r2SCAN+rVV10 predicts that Br1 Sb1 Te1 in #62 has a theoretical density of 5.56 g cm⁻³, an E_hull (compound itself excluded from the hull) of 10 meV atom⁻¹ and an E_coh per atom of 2.64 eV atom⁻¹.
r2SCAN+rVV10 gives Fe3Zn3As4 in P-4m2 a theoretical density of 5.97 g cm⁻³, an E_hull (compound itself excluded from the hull) of 107 meV atom⁻¹ and an E_coh per atom of 3.25 eV atom⁻¹.
r2SCAN predicts that N1 Sc1 Zr1 in #160 has a theoretical density of 5.33 g cm⁻³, an E_hull (compound itself excluded from the hull) of 43 meV atom⁻¹, an E_coh per atom of 6.25 eV atom⁻¹ and a D(E_F) of 0.40 per eV per atom.
r2SCAN predicts that Ba8 Cr4 Ge2 Hf5 O20 Sc2 V2 in #123 has a theoretical density of 7.05 g cm⁻³, an E_hull (compound itself excluded from the hull) of 47 meV atom⁻¹, an E_coh per atom of 6.21 eV atom⁻¹ and a D(E_F) of 0.11 per eV per atom.
r2SCAN gives N1 O4 Ta3 in #188 a theoretical density of 10.85 g cm⁻³, an E_hull (compound itself excluded from the hull) of 50 meV atom⁻¹, an E_coh per atom of 7.47 eV atom⁻¹ and a D(E_F) of 0.01 per eV per atom.
r2SCAN predicts that RuIrTaSe6 in Pmn21 has a theoretical density of 7.74 g cm⁻³, an E_hull (compound itself excluded from the hull) of 37 meV atom⁻¹ and an E_coh per atom of 4.70 eV atom⁻¹.
r2SCAN gives Cu5Ti5Ta4NbO25 in C2/m a theoretical density of 5.13 g cm⁻³, an E_hull (compound itself excluded from the hull) of 40 meV atom⁻¹ and an E_coh per atom of 6.44 eV atom⁻¹.
PBEsol gives wolframite-type InVO4 in P2/c a theoretical density of 5.81 g cm⁻³ and an E_hull (compound itself excluded from the hull) of 46 meV atom⁻¹. As measured, InVO4 (phase not stated) has a density of 4.61 g/cm³ (crystalline phase).
r2SCAN predicts that Mo1 Nb2 Zn6 in #166 has a theoretical density of 8.66 g cm⁻³, an E_hull (compound itself excluded from the hull) of -2 meV atom⁻¹, an E_coh per atom of 3.22 eV atom⁻¹ and a D(E_F) of 0.37 per eV per atom.
r2SCAN gives O5 Pt1 Sc1 Tm1 in #8 a theoretical density of 8.56 g cm⁻³ and an E_hull (compound itself excluded from the hull) of 60 meV atom⁻¹.
r2SCAN predicts that BaTaAg in P-3m1 has a theoretical density of 7.05 g cm⁻³, an E_hull (compound itself excluded from the hull) of 75 meV atom⁻¹, an E_coh per atom of 4.39 eV atom⁻¹ and a D(E_F) of 0.80 per eV per atom.
r2SCAN gives LiCuMn3Se4 in P-43m a theoretical density of 4.49 g cm⁻³, an E_hull (compound itself excluded from the hull) of 13 meV atom⁻¹ and an E_coh per atom of 3.69 eV atom⁻¹.